We ran DFT-r2SCAN on tetragonal TaV<sub>7</sub> in I4/mmm, no. 139 (at 4 GPa) and found that its change in volume is -2.012 %.
When rhombohedral CGe<sub>7</sub>Si<sub>6</sub> in R3m, no. 160 (at 8 GPa) is calculated with DFT-r2SCAN, the change in volume is -7.430 %.
When α-trizinc diphosphide in P4<sub>2</sub>/nmc, no. 137 (at 10 GPa) is calculated with DFT-r2SCAN, the change in volume is -10.04 %.
We ran DFT-HSE06 on corundum-type Mg<sub>4</sub>O<sub>9</sub>Ta<sub>2</sub> (at 6 GPa) and found that its change in volume is -3.318 %.
When tetragonal Al<sub>7</sub>CaMgSr in P-4m2, no. 115 (at 8 GPa) is calculated with DFT-r2SCAN, the change in volume is -10.77 %.
When trigonal Al<sub>6</sub>AsN<sub>2</sub>P<sub>3</sub> in P3m1, no. 156 (at 2 GPa) is calculated with DFT-r2SCAN, the change in volume is -1.851 %.
When tetragonal CrF<sub>6</sub>Hf in I4/mmm, no. 139 (at 9 GPa) is calculated with DFT-PBEsol, the change in volume is -9.257 %.
When RuMo4Ni in P3m1 (at 7.5 GPa) is calculated with DFT-r2SCAN, the change in volume is -2.708 %.
When tetragonal Co<sub>9</sub>Ga<sub>2</sub>Zn in P4/mmm, no. 123 (at 12 GPa) is calculated with DFT-PBEsol, the change in volume is -4.978 %.
We ran DFT-r2SCAN on SnSi6C2Ge5 in R3m (at 1.5 GPa) and found that its change in volume is -1.525 %.
When tetragonal Ba<sub>2</sub>O<sub>5</sub>Sc<sub>2</sub> in P4/mmm, no. 123 (at 6 GPa) is calculated with DFT-HSE06, the change in volume is -4.666 %.
When LaLuAl2O6 in P-3m1 (at 15 GPa) is calculated with DFT-HSE06, the change in volume is -7.144 %.